Simulation summary

The (110) surface of AgAuIn (I4mm) (thickness t = 10.1 Å) was studied in MVS (remark: doubtful), where its work function Φ equals 4.37 eV.